DFT results

At the PET-OMat-S (machine-learned potential) level, cubic ZrAgZn2 (space group Fm-3m) shows a bulk modulus of 102 GPa.